Computed values

crystal	space group	case	theory	remark	substitution energy [eV]
Hf6CoP2	#157	Ta substitutional on Hf (14-fold site), 1 in 18	GAM	-	0.0
BeSe	#129	Sb substitutional on Se, 1 in 16	r2SCAN+D3(BJ)	-	3.4
TiAl3-type Pd3In	I4/mmm	Ca substituting for Pd (site 2 of 2), 1 in 24	DFT-LDA	doubtful: it includes the strain energy of another functional's geometry	-0.4
InAlBP3	P3m1	Ge substituting for P (next to 1 B), 1 in 27	hybrid DFT (HSE06)	doubtful: it includes the strain energy of another functional's geometry	2.6
M-type LuTaO4	C2/c	In substituting for Lu, 1 in 4	MACE-MPA-0 (machine-learned potential)	-	6.2
YB4	P4/mbm	N substituting for B (site 1 of 3), 1 in 32	DFT (PBEsol)	-	2.1
Sc3Pd7	P-1	Co substituting for Pd (site 4 of 4), 1 in 21	DFT (r2SCAN)	doubtful	1.4
Fe3C-type Pt3Si	-	Ge substitutional on Si, 1 in 8	DFT (r2SCAN)	-	1.0
CaIn6Sn	#123	Cd substitutional on In (site 1 of 2), 1 in 24	hybrid DFT (HSE06)	-	0.1
CaZn4Ge3	#123	Al substitutional on Ge (5-fold site), 1 in 12	hybrid DFT (HSE06)	-	0.1
YSi3	I4/mmm	Mo substituting for Y (12-fold site), 1 in 8	r2SCAN-L	doubtful: it includes the strain energy of another functional's geometry	3.4
β-WB	#63	Ti substitutional on W, 1 in 14	DFT (PBEsol)	-	-2.1